First-principles data

## Zr2ZnGa2 (space group P4/mbm), (301) surface
r²SCAN results
work function: 3.95 eV

## hexagonal La$_4$MgO$_{13}$Si$_3$ (space group P6$_3$)
r²SCAN results
density: 5.23 g/cm³
energy above competing phases: -4 meV/atom
cohesive energy: 6.75 eV/atom

## wurtzite AsTl
r2SCAN+rVV10, with faces that a learned potential relaxed and DFT didn't results
formation energy of a 5 nm particle, from slabs that a learned potential relaxed and DFT didn't: 0.218 eV per atom

## monoclinic MoO$_6$Y$_2$ (space group C2/c), Se interstitial defect
r2SCAN, against HSE06's band edges results
defect's donor level, below the conduction-band bottom: 1.36 eV
defect's acceptor level, above the valence-band top: 2.33 eV
defect's deepest level, from the nearer band edge: 1.65 eV

## monoclinic Al$_2$Te$_3$ (space group Cc)
r²SCAN results
bulk modulus: 26 GPa

## Mg17HgAl11 (space group Cm), (110) surface
r²SCAN results
remark: on the Mg2HgAl side of (110), next to Mg
barrier to splitting adsorbed NH3 in r2SCAN: 1.33 eV
barrier to splitting gaseous NH3 in r2SCAN: 0.41 eV
energy of NH3's fragments side by side in r2SCAN: -1.44 eV
transition-state energy for splitting NH3 in r2SCAN: 0.415 eV

## hexagonal Ir$_3$Lu$_2$Re (space group P6$_3$/mmc)
r²SCAN results
shear modulus: 94 GPa
Young's modulus: 247 GPa

## monoclinic AsCoSn (space group P2$_1$/c)
r2SCAN+rVV10 results
shear modulus: 49 GPa
Young's modulus: 128 GPa

## monoclinic HfO$_{32}$Se$_{15}$ (space group Cm)
HSE06+D3 results
computed band gap: 4.78 eV

## hexagonal BaO$_4$Sn$_3$ (space group P$\bar{6}$2c)
r2SCAN+rVV10 results
net moment: 0.00 μB/atom

## monoclinic N$_5$Ti$_6$ (space group C2/m)
r²SCAN results
density: 5.23 g/cm³
energy above competing phases: -31 meV/atom
cohesive energy: 6.59 eV/atom
states at Fermi level: 0.45 per eV per atom

## tetragonal Ba$_3$O$_6$Sc$_2$ (space group I4/mmm)
the study of doping limits (r2SCAN, against HSE06's band edges) results
n-type doping limit below the conduction-band bottom: -0.06 eV
p-type doping limit above the valence-band top: 0.30 eV